At the HSE level, a near-interface Ga dangling bond (3 × N back bonds) with SH added, SiO2 on polar GaN faces (depth 0.7 Å in the GaN, Ga-polar (0001) face against SiO2, interface 1) (remark: one site in one model; a metastable level; a lower structure may be missing; the passivant also bonds to other atoms; a nearby site is lower; a lower state of another sort isn't counted; its depth differs with its charge; this method missed its lab check) shows a transition level above valence band of GaN (+2/+1) of 1.57 eV and a transition level above valence band of GaN (+1/0) of 0.58 eV.
At the HSE level, a manganese-for-hafnium substitution (MnHf) in HfSiO4 (I4_1/amd, no. 141) (spin-polarized, total moment 4 μB at charge state -1 and 5 μB at charge state -2) shows a transition level above valence band (-1/-2) of 2.95 eV and a transition level below conduction band (-1/-2) of 4.29 eV.
At the rev-vdW-DF2 level, the reaction Mo(cyclo[CCHCHCHCHCH])* → Mo* + cyclo[CCHCHCHCHCH]* on Si-terminated Mo5Si3(110) (remark: DFT didn't follow the whole path; the saddle is mainly another motion than the bond's breaking) shows a Mo-C distance in the transition state (breaking bond) of 3.48 Å, a magnitude of the transition state's imaginary frequency (rigid slab) of 46 cm-1, a net Bader charge on the adsorbate in the transition state of -0.36 e and a zero-point correction to the forward barrier of -0.02 eV.
According to HSE06 ΔSCF on r²SCAN geometries, an O atom (neighbours Zn at 1.95 Å (which has 4 O), Zn at 1.97 Å (4 O), Zn at 1.98 Å (4 O), Zn at 1.99 Å (4 O)) in amorphous Ga-Zn mixed oxide with a molar Ga-to-Zn ratio of 1:5 (quenched structure 4, no defects) (remark: not checked against measurements; a learned potential made the glass) has a core-level O 1s binding-energy shift (relative to its element's mean in the defect-free film) of -0.08 eV.
At the HSE06 ΔSCF on r²SCAN+rVV10 geometries level, an N atom (in C8H21N2Si; bonded to H, C and Si) of reacted SiH2(NHtBu)2 (split into C8H21N2Si (on Si) and H (on Si)) on clean Si(100)-p(2×2) with buckled dimers (adsorbate coverage of 0.42 per nm²) (remark: its lab check passed, but had no case like this; other products may be lower) shows a core-level N 1s binding energy (from the vacuum level of the adsorbate-free surface, calibrated to one measured line) of 403.86 eV.
According to PBEsol on HSE06 geometries, the complex formed by a silicon-for-hafnium substitution and a zirconium-for-hafnium substitution (SiHf–ZrHf) in monoclinic HfO2 (P2_1/c, no. 14) (charge -1, spin 1/2, about C1 symmetry, nucleus: O with 1 Si at 1.70 Å, 1 Hf at 2.12 Å and 1 Zr at 2.14 Å, 1.7 Å from the atom with the most spin) has an isotropic ¹⁷O hyperfine coupling a of -29.0 MHz, an axial ¹⁷O hyperfine coupling b (A∥ = a + 2b) of -7.17 MHz, a quadrupole coupling eQVzz/h of ¹⁷O of 2.20 MHz and a net spin on the atom (in its Voronoi cell) of 0.045 electrons.
According to PBEsol on HSE06 geometries, Tc substituting for Ga in monoclinic gallia (charge +3, spin 1/2, on the Ga site with 4 O at a mean 1.84 Å, about Cs symmetry, nucleus: Ga with 6 O at 1.90 to 2.23 Å, 3.55 Å from the atom with the most spin, mean of 2 alike) (remark: the isotropic part lacks core polarization) has an isotropic ⁶⁹Ga hyperfine coupling a of 42.2 MHz and an axial ⁶⁹Ga hyperfine coupling b (A∥ = a + 2b) of 2.67 MHz.
According to HSE, tantalum in an interstitial position (Ta_i) in GaAl3P4 (P-43m, no. 215) (ordered alloy) has a distance from the Ta atom to its nearest neighbour, Ga (charge +2) of 2.60 Å, a distance from the Ta atom to its nearest neighbour, Ga (charge +1) of 2.50 Å, a distance from the Ta atom to its nearest neighbour, Ga (charge 0) of 2.50 Å and a distance from the Ta atom to its nearest neighbour, Ga (charge -1) of 2.50 Å.